Calculated properties

harmonic transition-state theory on optB88-vdW//rev-vdW-DF2 predicts that the reaction Mo(N(CH3)2)4* + H* → Mo(N(CH3)2)3* + HN(CH3)2* on Si-terminated tetragonal MoSi2(112) (remark: the same calculation in rev-vdW-DF2 missed its lab check on barriers; the surface itself rearranges; the barrier may be far too high, as the path may not begin at the reactant's lowest pose; only an estimate, as no saddle converged; further bonds break past the saddle) has a log10 of the forward rate constant in s⁻¹ at 200 °C, per site at unit coverages of -2.7, a log10 of the forward rate constant in s⁻¹ at 300 °C, per site at unit coverages of 0.3, a log10 of the forward rate constant in s⁻¹ at 400 °C, per site at unit coverages of 2.4 and a common logarithm of the rate constant of the back reaction in s⁻¹ per site, at 300 °C and unit coverages of -15.9.

harmonic transition-state theory on rev-vdW-DF2 predicts that the reaction Ir(CH2CHCHCH)* → Ir* + CH2CHCHCH* on Ir(100) (remark: this method missed its lab check on barriers) has a log10 k_fwd (s⁻¹) at 200 °C of 5.4, a log10 k_fwd (s⁻¹) at 300 °C of 6.8, a log10 k_fwd (s⁻¹) at 400 °C of 7.7 and a common logarithm of the rate constant of the back reaction in s⁻¹ per site, at 300 °C and unit coverages of 5.3.

harmonic transition-state theory on rev-vdW-DF2 predicts that dissociation of adsorbed CH2C into CHC* and H* on Al-terminated ZrAl3(110) (D0₂₃ structure) (remark: this method missed its lab check on barriers) has a log10 k_fwd (s⁻¹) at 200 °C of 2.0, a log10 k_fwd (s⁻¹) at 300 °C of 3.9, a log10 k_fwd (s⁻¹) at 400 °C of 5.4 and a common logarithm of the rate constant of the back reaction in s⁻¹ per site, at 300 °C and unit coverages of 7.6.

harmonic transition-state theory on r²SCAN+rVV10//rev-vdW-DF2 gives the reaction Hf(MeCp)(NH3)* → Hf(MeCp)* + NH3* on Hf/N-terminated HfN(100) (remark: the same calculation in rev-vdW-DF2 missed its lab check on barriers) a log10 k_fwd (s⁻¹) at 200 °C of 7.0, a log10 k_fwd (s⁻¹) at 300 °C of 8.2, a log10 k_fwd (s⁻¹) at 400 °C of 9.0 and a common logarithm of the rate constant of the back reaction in s⁻¹ per site, at 300 °C and unit coverages of 4.3.

harmonic transition-state theory on rev-vdW-DF2 predicts that dissociation of adsorbed cyclo[C(CH2CH3)(SiH3)CHCHCHCH] into cyclo[C(CH2CH3)(SiH2)CHCHCHCH]* and H* on Co/Si-terminated CoSi2(110) (remark: this method missed its lab check on barriers; the barrier may be too low, as DFT didn't follow the whole path; it probably has a faster way to split) has a log10 k_fwd (s⁻¹) at 200 °C of 1.2, a log10 k_fwd (s⁻¹) at 300 °C of 3.1, a log10 k_fwd (s⁻¹) at 400 °C of 4.4, a common logarithm of the rate constant of the back reaction in s⁻¹ per site, at 300 °C and unit coverages of -1.3 and a log₁₀ of the surface reaction probability per collision from the gas phase at 300 °C of -2.2.

harmonic transition-state theory on optB88-vdW//rev-vdW-DF2 predicts that the reaction Ni(EtCp)2* → Ni(EtCp)* + (EtCp)* on Al/Ni-terminated NiAl(110) precovered with 2.4 (EtCp) per nm² (1.64 nm² cell) (remark: the same calculation in rev-vdW-DF2 missed its lab check on clean surfaces' barriers; the layer rearranges into a higher form than its reference, and a lower one may exist; the search may have missed a lower arrangement of the layer; DFT didn't follow the whole path; the saddle is mainly another motion than the bond's breaking; may be too fast, as any rise to the separated fragments isn't counted) has a log10 k_fwd (s⁻¹) at 200 °C of -13.3, a log10 k_fwd (s⁻¹) at 300 °C of -8.9, a log10 k_fwd (s⁻¹) at 400 °C of -5.9 and a log10(s_r) at 300 °C, with s_r the reactive sticking coefficient without blocking by the layer of -17.9.

harmonic transition-state theory on r²SCAN+rVV10//rev-vdW-DF2 predicts that the elementary step HCHO* → HCO* + H* on the Rh(111) surface precovered by 2.5 Me-amd nm⁻² (1.57 nm² cell, Me-amd: N,N'-dimethylacetamidinate) (remark: the same calculation in rev-vdW-DF2 missed its lab check on clean surfaces' barriers; the slab's lower magnetic state isn't used) has a log10 k_fwd (s⁻¹) at 200 °C of 13.0, a log10 k_fwd (s⁻¹) at 300 °C of 13.1, a log10 k_fwd (s⁻¹) at 400 °C of 13.1 and a common logarithm of the rate constant of the back reaction in s⁻¹ per site, at 300 °C and unit coverages of 6.4.

harmonic transition-state theory on RPBE//rev-vdW-DF2 gives Al(CH3)3* → Al(CH3)2* + CH3* on Mo(321) precovered with 7.2 Cl atoms/nm² (1.11 nm² cell) (remark: an adsorbed state may be short-lived; the layer rearranges into a higher form than its reference, and a lower one may exist; may be too fast, as any rise to the separated fragments isn't counted; the reactant is unbound in this method, so this means little) a log10 k_fwd (s⁻¹) at 200 °C of 13.0, a log10 k_fwd (s⁻¹) at 300 °C of 13.1 and a log10 k_fwd (s⁻¹) at 400 °C of 13.1.

harmonic transition-state theory on optB88-vdW//rev-vdW-DF2 predicts that CH3CHCH3(ads) → CH3CHCH2(ads) + H(ads) on Ti5Si3(0001) with mixed Si/Ti termination (remark: the same calculation in rev-vdW-DF2 missed its lab check on barriers; the program warned about an electronic state; the barrier may be too low, as DFT didn't follow the whole path) has a log10 k_fwd (s⁻¹) at 200 °C of 5.1, a log10 k_fwd (s⁻¹) at 300 °C of 6.4, a log10 k_fwd (s⁻¹) at 400 °C of 7.4 and a common logarithm of the rate constant of the back reaction in s⁻¹ per site, at 300 °C and unit coverages of -2.2.

harmonic transition-state theory on optB88-vdW//rev-vdW-DF2 predicts that *CH3NC(CH3)NCH2O → *CH3NC(CH3)NCH2 + *O over Cu(111) (remark: the same calculation in rev-vdW-DF2 missed its lab check on barriers) has a log10 k_fwd (s⁻¹) at 200 °C of 3.2, a log10 k_fwd (s⁻¹) at 300 °C of 4.9, a log10 k_fwd (s⁻¹) at 400 °C of 6.1 and a common logarithm of the rate constant of the back reaction in s⁻¹ per site, at 300 °C and unit coverages of 10.6.

harmonic transition-state theory on optB88-vdW//rev-vdW-DF2 gives the reaction Ru(cymene)(chd)* → Ru(cymene)* + chd* on Ru(0001) precovered with 5.7 NH per nm² (1.59 nm² cell, chd: 1,3-cyclohexadiene, cymene: p-cymene) (remark: the same calculation in rev-vdW-DF2 missed its lab check on clean surfaces' barriers; the barrier may be too high, as the path starts above the reactants' lowest state; may be too fast, as any rise to the separated fragments isn't counted) a log10 k_fwd (s⁻¹) at 200 °C of -13.5, a log10 k_fwd (s⁻¹) at 300 °C of -9.0, a log10 k_fwd (s⁻¹) at 400 °C of -5.8 and a log10(s_r) at 300 °C, with s_r the reactive sticking coefficient without blocking by the layer of -15.2.

harmonic transition-state theory on rev-vdW-DF2 gives *NH2NH → *NHNH + *H over Pt(111) (remark: this method missed its lab check on barriers) a log10 k_fwd (s⁻¹) at 200 °C of 5.1, a log10 k_fwd (s⁻¹) at 300 °C of 6.6, a log10 k_fwd (s⁻¹) at 400 °C of 7.6 and a common logarithm of the rate constant of the back reaction in s⁻¹ per site, at 300 °C and unit coverages of 7.6.

harmonic transition-state theory on r²SCAN+rVV10//rev-vdW-DF2 gives the surface reaction SiH3Cl* → SiH2Cl* + H* on silicon-terminated Mo3Si(110) precovered with 3.7 N(CH3)2/nm² (1.35 nm² cell) (remark: the same calculation in rev-vdW-DF2 missed its lab check on clean surfaces' barriers; an adsorbed state may be short-lived; the layer rearranges into a higher form than its reference, and a lower one may exist; the search may have missed a lower arrangement of the layer) a log10 k_fwd (s⁻¹) at 200 °C of 10.5, a log10 k_fwd (s⁻¹) at 300 °C of 11.0 and a log10 k_fwd (s⁻¹) at 400 °C of 11.4.

harmonic transition-state theory on RPBE//rev-vdW-DF2 predicts that the reaction AlH(Me-amd)* → AlH* + Me-amd* on Al/Cu-terminated θ-CuAl2(101) (Me-amd: N,N'-dimethylacetamidinate) has a log10 k_fwd (s⁻¹) at 200 °C of 1.6, a log10 k_fwd (s⁻¹) at 300 °C of 3.3, a log10 k_fwd (s⁻¹) at 400 °C of 4.5 and a common logarithm of the rate constant of the back reaction in s⁻¹ per site, at 300 °C and unit coverages of 5.4.

harmonic transition-state theory on r²SCAN+rVV10//rev-vdW-DF2 gives the reaction HfCp2* → Hf(Cp)* + (Cp)* on Si-terminated HfSi(210) (axes b < c < a) (remark: the same calculation in rev-vdW-DF2 missed its lab check on barriers; DFT didn't follow the whole path) a log10 k_fwd (s⁻¹) at 200 °C of 5.8, a log10 k_fwd (s⁻¹) at 300 °C of 7.2, a log10 k_fwd (s⁻¹) at 400 °C of 8.1 and a common logarithm of the rate constant of the back reaction in s⁻¹ per site, at 300 °C and unit coverages of 5.5.

harmonic transition-state theory on RPBE//rev-vdW-DF2 predicts that the reaction TaH2Cp2* → TaH2(Cp)* + (Cp)* on N-terminated ε-TaN(10-11) (remark: an adsorbate's ring lies on the surface, and has nearly left its metal) has a log10 k_fwd (s⁻¹) at 200 °C of 12.8, a log10 k_fwd (s⁻¹) at 300 °C of 12.9 and a log10 k_fwd (s⁻¹) at 400 °C of 13.0.

harmonic transition-state theory on rev-vdW-DF2 gives the reaction AlI3* → AlI2* + I* on Al/Sc-terminated Al3Sc(111) precovered with 7.7 Br per nm² (1.16 nm² cell) (remark: this method missed its lab check on clean surfaces' barriers; may be too fast, as any rise to the separated fragments isn't counted) a log10 k_fwd (s⁻¹) at 200 °C of -3.9, a log10 k_fwd (s⁻¹) at 300 °C of -1.1, a log10 k_fwd (s⁻¹) at 400 °C of 0.9 and a log10(s_r) at 300 °C, with s_r the reactive sticking coefficient without blocking by the layer of -12.7.

harmonic transition-state theory on r²SCAN+rVV10//rev-vdW-DF2 gives decomposition of adsorbed Al(CH3)F2 to adsorbed AlF2 and adsorbed CH3 on Al/Ru-terminated RuAl(110) (remark: the same calculation in rev-vdW-DF2 missed its lab check on barriers; the slab's lower magnetic state isn't used) a log10 k_fwd (s⁻¹) at 200 °C of 12.3, a log10 k_fwd (s⁻¹) at 300 °C of 12.4, a log10 k_fwd (s⁻¹) at 400 °C of 12.4, a common logarithm of the rate constant of the back reaction in s⁻¹ per site, at 300 °C and unit coverages of 11.3 and a log₁₀ of the surface reaction probability per collision from the gas phase at 300 °C of 0.0.

harmonic transition-state theory on RPBE//rev-vdW-DF2 gives the reaction Al(acac)Cl* → Al(acac)* + Cl* on Al/Cu-terminated η2-CuAl(001) (axes b < c < a) (acac: acetylacetonate) a log10 k_fwd (s⁻¹) at 200 °C of 3.4, a log10 k_fwd (s⁻¹) at 300 °C of 4.9, a log10 k_fwd (s⁻¹) at 400 °C of 6.1 and a common logarithm of the rate constant of the back reaction in s⁻¹ per site, at 300 °C and unit coverages of 10.1.

harmonic transition-state theory on r²SCAN+rVV10//rev-vdW-DF2 predicts that the reaction CH4* → CH3* + H* on Ru/Si-terminated CsCl-type RuSi(110) precovered with 8.2 CH3 per nm² (0.97 nm² cell) (remark: the same calculation in rev-vdW-DF2 missed its lab check on clean surfaces' barriers; the surface itself rearranges; the barrier may be too high, as the path starts above the reactants' lowest state; the layer rearranges into a higher form than its reference, and a lower one may exist) has a log10 k_fwd (s⁻¹) at 200 °C of -9.5, a log10 k_fwd (s⁻¹) at 300 °C of -6.1 and a log10 k_fwd (s⁻¹) at 400 °C of -3.8.

harmonic transition-state theory on RPBE//rev-vdW-DF2 gives the reaction Si2Cl6* → SiCl2SiCl3* + Cl* on Si-terminated TaSi2(10-12) precovered with 6.5 Br per nm² (1.53 nm² cell) (remark: the barrier may be too high, as the path starts above the reactants' lowest state; the layer rearranges into a higher form than its reference, and a lower one may exist; DFT didn't follow the whole path; may be too fast, as any rise to the separated fragments isn't counted; the reactant is unbound in this method, so this means little) a log10 k_fwd (s⁻¹) at 200 °C of -24.1, a log10 k_fwd (s⁻¹) at 300 °C of -17.8 and a log10 k_fwd (s⁻¹) at 400 °C of -13.3.

harmonic transition-state theory on rev-vdW-DF2 predicts that the reaction Ti(CH3)Cl3* → Ti(CH3)Cl2* + Cl* on Al-terminated γ-TiAl(110) precovered with 8.8 H per nm² (1.37 nm² cell) (remark: this method missed its lab check on clean surfaces' barriers; may be too fast, as any rise to the separated fragments isn't counted) has a log10 k_fwd (s⁻¹) at 200 °C of 7.3, a log10 k_fwd (s⁻¹) at 300 °C of 8.3, a log10 k_fwd (s⁻¹) at 400 °C of 9.0 and a log10(s_r) at 300 °C, with s_r the reactive sticking coefficient without blocking by the layer of 0.0.

harmonic transition-state theory on r²SCAN+rVV10//rev-vdW-DF2 predicts that the reaction CH3CCH2* → CH3CCH* + H* on Al-terminated Ni2Al3(10-11) (remark: the same calculation in rev-vdW-DF2 missed its lab check on barriers) has a log10 k_fwd (s⁻¹) at 200 °C of 7.8, a log10 k_fwd (s⁻¹) at 300 °C of 8.8, a log10 k_fwd (s⁻¹) at 400 °C of 9.4 and a common logarithm of the rate constant of the back reaction in s⁻¹ per site, at 300 °C and unit coverages of 5.0.

harmonic transition-state theory on RPBE//rev-vdW-DF2 predicts that N(CH3)2(ads) → CH3NCH2(ads) + H(ads) on NbSi2(10-12) (Si termination, N precoverage 5.9 nm⁻²) (1.53 nm² cell) (remark: the surface itself rearranges; the layer has a lower arrangement that the search missed; the barrier may be too low, as DFT didn't follow the whole path) has a log10 k_fwd (s⁻¹) at 200 °C of 3.2, a log10 k_fwd (s⁻¹) at 300 °C of 5.1 and a log10 k_fwd (s⁻¹) at 400 °C of 6.3.